First-principles data

TASK gives ordered ZnS0.25Se0.5Te0.25 [Amm2] a hole effective mass mh* harmonically averaged over directions of 0.323 m0.